| compound | functional | shortest bond from adsorbate N to surface Ir [Å] | shortest bond from adsorbate Si to surface Ir [Å] | N-Si bond length within the adsorbate [Å] |
|---|---|---|---|---|
| SiN adsorbed on Ir(111) | rev-vdW-DF2 | 2.00 | 2.47 | 1.83 |